DFT results

DFT-r2SCAN predicts that TiPdGe (101̄0) [P6̄2m] (film thickness 13.2 Å) has a work function of 4.39 eV.
DFT (LDA) gives a substitutional N impurity at the O site (N_O) in MgO [I4/mmm] (doped at 1 in 27, biaxially strained by +0.8% in the (001) plane) (remark: doubtful: it includes the strain energy of another functional's geometry) a substitution energy of 5.85 eV.